First-principles data

compound	case	functional	remark	infrared intensity per cell of a single line as high as the gain peak [km/mol]
Si(110) covered with hydrogen except at the reacting site	gain peak (mostly the Si-H stretch of SiH bonded to Si) in the infrared difference spectrum (after less before, reacting groups only, field normal to the surface, 20 cm-1 line width) of the step SiH2CH3* → SiH* + CH4(g) (at two bonded surface atoms (Si-SiH2CH3 and Si-H)), cell area 1.3 nm²	r2SCAN+rVV10	not checked against measurements; this method's intensities are noisy on Si and Ge, and weak ones by twofold or more; the product may have lower forms	4.8
β-Si3N4(0001) with 6.0 NH2 and 6.0 NH per nm²	gain peak (mostly the twist of NH2 bonded to two Si; the lower in wavenumber of 2 such) in the infrared difference spectrum (after less before, reacting groups only, field normal to the surface, 20 cm-1 line width) of the step N-MoF5* + NH3 → N-MoF4(NH2)* + HF (earlier: MoF6 binds at N-H and loses F as HF; one surface proton had also moved), 1.5 nm² cell	r2SCAN+rVV10	not checked against measurements; the product may have lower forms	140
hydroxylated α-cristobalite SiO2(101) (single silanols, 4.9 OH/nm²)	gain peak (mostly the umbrella of CH3 bonded to Si) in the infrared difference spectrum (after less before, reacting groups only, field normal to the surface, 20 cm-1 line width) of the step O-H* + SiMe3Cl → O-SiMe2Cl* + CH4, cell area 1.6 nm²	r2SCAN+rVV10	not checked against measurements; the product may have lower forms	11